Calculated properties

VTi2Sr3O9 (C2/m, No. 12) / r2SCAN+U / mean V spin moment together with the spin it induces in its surroundings 1 μ_B
Au4MgSr2Si3 (P-4m2, No. 115) / DFT-r2SCAN / avg. Bader charge (Sr) 1.42 e / avg. Bader charge (Mg) 1.55 e / avg. Bader charge (Au) -1.25 e / avg. Bader charge (Si) 0.21 e
Ga2Eu3 (C2/c, No. 15) / DFT-r2SCAN / Vzz at the Ga nucleus -3.45 ×10²¹ V/m² / Ga quadrupolar asymmetry parameter ηQ 0.63 / magnitude of the Ga quadrupole coupling constant 14.3 MHz / position of the highest-frequency peak in the gallium NQR spectrum 7.59 MHz
SrAuScS3 (P21/m) / DFT-r2SCAN / shortest Au–S bond length 2.44 Å / shortest Sc–S bond length 2.59 Å / shortest Sr–S bond length 2.94 Å
vanadium oxydifluoride (P2, No. 3) / r2SCAN+U shifted to the HSE06 gap / refractive index n in the crystallographic c direction at λ = 589 nm 1.66 / b-axis refractive index at 589 nm 1.87 / a-axis refractive index at 589 nm 1.91
Zr4BaN6 (Cmcm, No. 63) / DFT-r2SCAN / electron effective mass me* along the a direction 0.42 mₑ / electron effective mass along the c axis 1.9 mₑ / me*[010] 2.2 mₑ
SnHg2Cs2Cl4 (I4/mmm, No. 139) / r2SCAN+rVV10 / reflectivity at 450 nm 19 % / reflectivity at 550 nm 41 % / reflectivity at 633 nm 42 % / reflectivity at 650 nm 42 %
double perovskite YBa2SbO6 / r2SCAN+SOC / split-off energy Δso 0.018 eV / VB spin splitting 0.00 meV / linear-in-k valence-band spin-splitting parameter 0.00 eV Å / spin-orbit-induced spin splitting in the conduction band 0.00 meV / linear spin-splitting coefficient of the conduction band 0.00 eV Å
PaTl2KF8 (I-4m2, No. 119) / DFT-HSE06 / calculated minimum direct energy gap 4.60 eV / calculated band gap including spin-orbit coupling 4.34 eV / calculated direct band gap with SOC 4.39 eV
C9H14N2O2 (P-1, No. 2) / r2SCAN+rVV10 / energy spacing of the two uppermost valence bands 0.16 eV
Rb3PuCl6 (P21/c) / r2SCAN+U / calculated minimum direct energy gap 2.06 eV / calculated band gap including spin-orbit coupling 1.83 eV
PtScGe (P63mc, No. 186) / DFT-r2SCAN / Drude plasma energy ħΩ_p 4.84 eV / Fermi-surface rms average of vF 5.55 ×10⁵ m/s / product of electrical resistivity ρ and carrier mean free path λ 12.9 ×10⁻¹⁶ Ω m² / lowest Drude plasma frequency 4.79 eV / ωp,max 4.87 eV / product of bulk resistivity and mean free path (ρ0λ) along the optimal axis 12.4 ×10⁻¹⁶ Ω m²
AgBa2Sb (Fm-3m, No. 225) / r2SCAN+rVV10 / average volume per atom 35.2 Å^3/atom
In2Pt3Ge (Cmcm, No. 63) / DFT-r2SCAN / imaginary part of the interband dielectric function at 0.5 eV 66 / imaginary part of the interband dielectric function at 0.75 eV 38 / imaginary part of the interband dielectric function at 1 eV 25 / imaginary part of the interband dielectric function at 1.25 eV 24 / imaginary part of the interband dielectric function at 1.5 eV 20 / imaginary part of the interband dielectric function at 2 eV 12
IrPd2Te6 (P-31m, No. 162) / r2SCAN+rVV10 / bandwidth of hyperbolic dispersion 0.00 eV / interband ε2 averaged over 800–2500 nm 41
Al4Mn13Sb2Si2O28 (C2/m, No. 12) / r2SCAN+U / elastic stiffness constant C46 -3.5 GPa